DFT results

RPA@r2SCAN gives rhombohedral CsClF₆ (R3̄m, no. 166) a formation energy from the elements of -1.1 eV/atom.